With transition-state theory on PBEsol, we obtain for an isolated Co adatom on Mo(110) with 0.25 ML of Co substituted into the surface layer (remark: not checked against measurements; the added element's arrangement is assumed) a hopping rate per path in the easiest direction at 25 °C of 0.12 s⁻¹, a hopping rate per path in the easiest direction at 100 °C of 60 s⁻¹, a hopping rate per path in the easiest direction at 250 °C of 73000 s⁻¹ and a hopping rate per path in the easiest direction at 400 °C of 3.7e+06 s⁻¹.
Calculations on a single Mo adatom on Ga-substituted Ru(0001) (Ga in 1/4 of the top layer) with transition-state theory on RPBE with PBEsol's prefactor (remark: not checked against measurements; the added element's arrangement is assumed) yield a hopping rate per path in the easiest direction at 25 °C of 6.7e-08 s⁻¹, a hopping rate per path in the easiest direction at 100 °C of 0.00061 s⁻¹, a hopping rate per path in the easiest direction at 250 °C of 20 s⁻¹ and a hopping rate per path in the easiest direction at 400 °C of 6200 s⁻¹.